Calculated properties

ordered Hg₀.₅Cd₀.₅Se in Cm | r²SCAN+rVV10 | elastic constant (C44) 11.7 GPa | elastic constant (C55) 16.3 GPa | elastic constant (C66) 11.1 GPa | elastic constant (C15) 6.3 GPa | elastic constant (C25) -3.0 GPa | elastic constant (C35) -0.9 GPa